Calculated properties

Q: What does DFT-PBE give for Ti7NiSi8 (Cm, #8) (at a pressure of 12 GPa)?
A: The distance from Si to its farthest first-shell neighbor is 2.728 Å and the relative change in volume ΔV/V0 is -7.174 %.